DFT results

r2SCAN+rVV10 predicts that SrRuGe (space group No. 129) has a strontium electric field gradient (V_zz) of -2.47 ×10²¹ V/m², a Sr-site field-gradient asymmetry parameter of 0.00, an abs(C_Q) for Sr of 18.2 MHz, a highest zero-field quadrupole resonance frequency of the Sr nuclei of 3.03 MHz, a ruthenium electric field gradient (V_zz) of 7.54 ×10²¹ V/m² and a Ru-site field-gradient asymmetry parameter of 0.00.